With r2SCAN+SOC, we obtain for C5H5F3N2O3 [No. 14] a valence spin splitting of 0.00 meV, a valence spin splitting coefficient α of 0.00 eV Å, a conduction spin splitting of 0.00 meV and a conduction spin splitting coefficient α of 0.00 eV Å.
Calculations on Na2CaHfO4 [P2/m] with r2SCAN+SOC yield a valence spin splitting of 0.00 meV, a valence spin splitting coefficient α of 0.00 eV Å, a conduction spin splitting of 0.00 meV and a conduction spin splitting coefficient α of 0.00 eV Å.
Calculations on NpBiK2O6 [No. 225] with r2SCAN+SOC yield a valence spin splitting of 0.00 meV, a valence spin splitting coefficient α of 0.00 eV Å, a conduction spin splitting of 0.00 meV and a conduction spin splitting coefficient α of 0.00 eV Å.
Calculations on C20H20N2O8 [No. 2] with r2SCAN+SOC yield a valence spin splitting of 0.00 meV, a valence spin splitting coefficient α of 0.00 eV Å, a conduction spin splitting of 0.00 meV and a conduction spin splitting coefficient α of 0.00 eV Å.
Calculations on NaC4N3 [P-1] with r2SCAN+SOC yield a valence spin splitting of 0.00 meV, a valence spin splitting coefficient α of 0.00 eV Å, a conduction spin splitting of 0.00 meV and a conduction spin splitting coefficient α of 0.00 eV Å.
Calculations on CsNaAsH [P3m1] with r2SCAN+SOC yield a valence spin splitting of 0.00 meV, a conduction spin splitting of 0.00 meV and a conduction spin splitting coefficient α of 0.13 eV Å.
With r2SCAN+SOC, we obtain for Ga2Si2O7 [C2/m] a valence spin splitting of 0.00 meV, a valence spin splitting coefficient α of 0.00 eV Å, a conduction spin splitting of 0.00 meV and a conduction spin splitting coefficient α of 0.00 eV Å.
With r2SCAN+SOC, we obtain for SbSe2 [C2/m] a valence spin splitting of 0.00 meV, a valence spin splitting coefficient α of 0.00 eV Å, a conduction spin splitting of 0.00 meV and a conduction spin splitting coefficient α of 0.00 eV Å.
With r2SCAN+SOC, we obtain for MgTl2Te2 [No. 72] a valence spin splitting of 0.00 meV, a valence spin splitting coefficient α of 0.00 eV Å, a conduction spin splitting of 0.00 meV and a conduction spin splitting coefficient α of 0.00 eV Å.
With r2SCAN+SOC, we obtain for Li4PbSnO6 [C2] a valence spin splitting of 18 meV and a conduction spin splitting of 0.00 meV.
With r2SCAN+SOC, we obtain for C10H14BrN3O2 [No. 9] a valence spin splitting of 0.00 meV and a conduction spin splitting of 0.00 meV.
Calculations on CePO4Cl [No. 12] with r2SCAN+SOC yield a valence spin splitting of 0.00 meV, a valence spin splitting coefficient α of 0.00 eV Å, a conduction spin splitting of 0.00 meV and a conduction spin splitting coefficient α of 0.00 eV Å.
With r2SCAN+SOC, we obtain for PbCsI2Br [No. 140] a valence spin splitting of 0.00 meV, a valence spin splitting coefficient α of 0.00 eV Å, a conduction split off energy of 1.57 eV, a conduction spin splitting of 0.00 meV and a conduction spin splitting coefficient α of 0.00 eV Å.
Calculations on MgCa2Ge2O7 [No. 113] with r2SCAN+SOC yield a valence spin splitting of 4 meV and a conduction spin splitting of 0.00 meV.
With r2SCAN+SOC, we obtain for Ba(OH)2·H2O [No. 26] a valence spin splitting of 0.00 meV and a conduction spin splitting of 0.00 meV.
Calculations on LaPb2KCl8 [No. 47] with r2SCAN+SOC yield a valence spin splitting of 0.00 meV, a valence spin splitting coefficient α of 0.00 eV Å, a conduction spin splitting of 0.00 meV and a conduction spin splitting coefficient α of 0.00 eV Å.